DFT (PBEsol) gives K3H2F in P-3m1 an enthalpy of formation of -1.06 eV per atom.
PET-MAD-S 1.6 (machine-learned potential) predicts that NbTa2Mo in Fm-3m has an enthalpy of formation of -0.08 eV per atom.